First-principles data

crystal  space group  case  functional  remark  result
ferroelectric LiTaO3  R3c  point defect Ag(Li)  DFT (r2SCAN)  -  Bader charge on Ag for defect charge state q = +4 1.55 e; Bader charge on Ag for defect charge state q = +3 1.39 e; Bader charge on Ag for defect charge state q = +2 1.23 e; Bader charge on Ag for defect charge state q = +1 1.01 e; Bader charge on Ag for defect charge state q = 0 0.68 e
luzonite-type Ga3AlAs4  -  point defect Ag(Ga), atomically ordered alloy  DFT (r2SCAN)  this charge state isn't settled  Bader charge on Ag for defect charge state q = 0 0.11 e
ZnSe  -  point defect Ag(i)  DFT (r2SCAN)  -  Bader charge on Ag for defect charge state q = +1 0.31 e